DFT results

ScHf3S6 (0 0 1) (C2/m)
functional: GGA-PBEsol
surface energy: 0.60 J/m2